## Ni6O7 (space group P-1)
hybrid DFT (HSE06) results
total magnetic moment per atom: 0.00 μB/atom

## Mn₃GaC (space group Pm-3m)
DFT (r2SCAN) results
volumetric mass density: 6.50 g/cm3
formation energy with respect to competing phases: -5 meV per atom
cohesive energy (E_coh): 4.19 eV/atom
density of states at the Fermi energy: 0.46 per eV per atom

## TiVN (space group Pmn21), (111) surface
DFT (r2SCAN) results
surface energy σ: 2.61 J/m2

## ZrTa₂B₆ (space group P6/mmm), (10-11) surface
DFT (r2SCAN) results
WF: 3.59 eV

## Hf₃GeO₈ (space group I-42m)
hybrid DFT (HSE06) results
Young's modulus calculated with HSE06: 140 GPa
elastic shear modulus μ at the HSE06 level: 50 GPa
HSE06 bulk modulus: 228 GPa
characteristic acoustic impedance: 52.77 MRayl

## VNiAs (space group Pnma), double counting: fixed, bands: pbesol, kelvin: 600
PBEsol+DMFT at 600 K with a fixed double counting, paramagnetic results
theoretical paramagnetic-phase band gap from dynamical mean-field theory: 0.0 eV
m*/m_DFT from DMFT: 1.52
DMFT Sommerfeld coefficient per mole of formula units: 5.9 mJ/(mol K²)
DMFT long-time local moment along one axis in the paramagnetic state, maximum over sites: 0.52 μ_B
maximum DMFT instantaneous local moment √⟨m_z²⟩: 2.015 μ_B

## δ-AuSn (space group P6₃/mmc), (10-12) surface
DFT (r2SCAN) results
surface energy σ: 0.66 J/m2

## LiPtBi (space group F-43m)
DFT (r2SCAN) results
volumetric mass density: 10.75 g/cm3
formation energy with respect to competing phases: 32 meV per atom
cohesive energy (E_coh): 3.65 eV/atom
density of states at the Fermi energy: 0.46 per eV per atom

## MgZn₄S₅ (space group I-4)
r2SCAN+rVV10 results
theoretical bandgap energy: 2.96 eV

## AgAlO2 (space group P63/mmc)
r2SCAN+rVV10 results
volumetric mass density: 6.35 g/cm3
formation energy with respect to competing phases: -59 meV per atom
cohesive energy (E_coh): 5.38 eV/atom

## Bi₄MnFe₃O₁₂ (space group P1)
r2SCAN+U results
total magnetic moment per atom: 0.05 μB/atom

## Mg₃FeO₄ (space group I4/mcm)
r2SCAN+U results
formation energy with respect to competing phases: 13 meV per atom